Ag6 Al6 Mo1 Ti2 W1 (Fmmm) ([010] axis strained uniaxially by -2.4%) was studied in GGA-PBEsol, where its V/N equals 16 Å³ per atom.